First-principles data

## HfZrO4 (Pc), vacancy of Hf, polar orthorhombic phase, Hf and Zr in alternate (001) planes, charge -4, atom: O with 1 Zr at 1.96 Å and 1 Hf at 1.99 Å, 2.2 Å from the defect
r2SCAN results
Bader charge of O (ground state): -1.22 e
change in the Bader charge of O (from the perfect crystal): 0.10 e

## cubic Cu (Fm3̄m, No. 225), Oᵢ, most stable position, O coordination: 6 Cu
r2SCAN results
Bader charge of O: -1.13 e
Bader volume of O: 8.2 Å³

## hydroxylated (1̄11) face of monoclinic-phase HfO₂ bearing 2.3 terminal and 2.3 bridging OH groups per square nanometer, O atom (in C9H21O3Ti; bonded to C and Ti, and to Hf of the surface; one of 2 alike) of the adsorbed product of the step O-H* + Ti(OiPr)4 → O-Ti(OiPr)3* + iPrOH, surface concentration Γ = 0.76 nm⁻²
r2SCAN on r2SCAN+rVV10 geometries results
remark: the product may have lower forms
Bader charge of O (ground state): -1.21 e
Bader charge of O (with the core hole, counting its charge): -0.73 e
adsorbate's gain of Bader electrons with the core hole (which overstates the charge transfer): 0.23
range of the initial-state O 1s shifts over the like atoms (highest less lowest): 0.12 eV

## alpha-quartz SiO₂, Hf_Si–Hᵢ, charge -1, atom: O with 1 Si at 1.63 Å and 1 Hf at 1.99 Å, 2.0 Å from the defect
r2SCAN results
Bader charge of O (ground state): -1.44 e
change in the Bader charge of O (from the perfect crystal): 0.18 e

## bare (100)-oriented germanium surface with asymmetric dimers in a primitive (2×2) pattern, O atom (bonded to Mo) of intact adsorbed MoO2Cl2, surface concentration Γ = 0.78 nm⁻²
r2SCAN on r2SCAN+rVV10 geometries results
remark: less sure, as electrons probably drifted into a level that the hole pulls down
Bader charge of O (with the core hole, counting its charge): -0.52 e
adsorbate's gain of Bader electrons with the core hole (which overstates the charge transfer): 0.58

## monoclinic ZrO2 (P21/c), Cl on O's site next to interstitial O, charge -1, on the O site with 3 Zr at 2.05 to 2.16 Å
r2SCAN results
Bader charge of O (one atom 5.8 Å from the defect's centre): -1.36 e

## (0001) face of ruthenium with 25% of its hcp hollows filled by oxygen in a 2×2 superstructure, O atom (bonded to 3 Ru of the surface) of reacted N2O (split into N2 (on Ru) and O (on Ru)), surface concentration Γ = 0.99 nm⁻²
r2SCAN on r2SCAN+rVV10 geometries results
remark: other products may be lower
Bader charge of O (ground state): -0.80 e
Bader charge of O (with the core hole, counting its charge): -0.62 e
adsorbate's gain of Bader electrons with the core hole (which overstates the charge transfer): 0.83

## amorphous HfO₂ layer contacted on both sides by Ru(0001), O atom (bonded to 3 Hf at 2.11 to 2.25 Å and 2 Ru at 2.22 to 2.42 Å; 1.9 Å into the amorphous HfO2 from the electrode's outer plane) in a stack
r2SCAN results
remark: one small model of the interface; the stack has a lower, rebuilt form
Bader charge of O (ground state): -1.30 e
gain of electrons on the atom with a core hole (in the bands within about 1 eV of the Fermi level): -0.01

## Si(100)-(2×1), with one OH and one H on each dimer, and every OH on the same side of the row, surface O atom (bonded to H and Si, and to Ga of the adsorbate; donating an H bond to O; level with the adsorbate-free surface's top heavy atom) beside intact adsorbed GaEt3, coverage 0.85 per nm²
r2SCAN on r2SCAN+rVV10 geometries results
Bader charge of O (ground state): -1.50 e
Bader charge of O (with the core hole, counting its charge): -0.95 e

## an extra O atom in amorphous Ru70Ta30, in one cell, at the highest saddle of the easiest endless path, with nearby atoms Ru 1.99, Ru 2.03, Ru 2.04, Ta 2.16, Ta 2.65 Å away
r2SCAN results
remark: a learned potential made the glass
Bader charge of O: -1.08 e
rough partial volume of O: 7.5 Å³
largest displacement of a host atom (one of Ru): 0.38 Å

## Ir(111) surface with a 1/4 ML (2×2) oxygen overlayer in fcc hollow sites, surface O atom (bonded to Ir, and to Si of the adsorbate; 0.8 Å above the adsorbate-free surface's top heavy atom) beside reacted SiMeCl3 (split into CH3Cl2Si (on Ir and O) and Cl (on Ir)), surface concentration Γ = 0.98 nm⁻²
r2SCAN on r2SCAN+rVV10 geometries results
remark: other products may be lower
Bader charge of O (ground state): -1.34 e
Bader charge of O (with the core hole, counting its charge): -0.84 e

## bixbyite Y₂O₃, Al_Y, net charge 0, at the Y lattice position having 6 O atoms 2.25 to 2.33 Å away
r2SCAN results
Bader charge of O (mean over 2 atoms 1.8 Å from the defect's centre): -1.56 e
Bader charge of O (mean over 2 atoms 1.9 Å from the defect's centre): -1.57 e
Bader charge of O (mean over 2 atoms 2.8 Å from the defect's centre): -1.44 e
Bader charge of Y (mean over 2 atoms 3.5 Å from the defect's centre): 2.19 e
Bader charge of Y (mean over 2 atoms 3.6 Å from the defect's centre): 2.21 e
Bader charge of Y (mean over 2 atoms 3.7 Å from the defect's centre): 2.19 e

## sinoite (Si₂N₂O), V_O–V_O, charge -2, atom: O with 2 Si at 1.63 Å, 3.4 Å from the defect
r2SCAN results
remark: the vacancy's electrons may be shared out unevenly
Bader charge of O (ground state): -1.64 e
change in the Bader charge of O (from the perfect crystal): 0.00 e

## alpha-Al₂O₃, C_Al–Zn_Al, charge 0, atom: O with 1 C at 1.28 Å, 1 Zn at 2.06 Å and 1 Al at 2.20 Å, 1.3 Å from the defect
r2SCAN results
Bader charge of O (ground state): -1.34 e
change in the Bader charge of O (from the perfect crystal): 0.34 e

## HfSiO4 (I41/amd), vacancy of Hf next to a vacancy of O, charge -2, atom: O with 1 Si at 1.58 Å and 1 Hf at 2.06 Å, 2.2 Å from the defect
r2SCAN results
Bader charge of O (ground state): -1.45 e
change in the Bader charge of O (from the perfect crystal): 0.03 e

## bare RuAl(110) surface, O atom (bonded to H and C, and to Ru of the surface) of intact adsorbed MeOH, surface concentration Γ = 1.00 nm⁻²
r2SCAN on r2SCAN+rVV10 geometries results
Bader charge of O (ground state): -1.17 e
Bader charge of O (with the core hole, counting its charge): -0.83 e
adsorbate's gain of Bader electrons with the core hole (which overstates the charge transfer): 0.45